When the 2D heterostructure BiOCl/WS2 is calculated with HSE06 with r2SCAN's spin-orbit shift, the calculated lower sheet's gap is 2.04 eV and the calculated upper sheet's gap is 3.51 eV.